Ga₂IrCo₃Ta₂ in P4̄m2 / DFT (r2SCAN) / mean energy of a set of vacancies 1.06 eV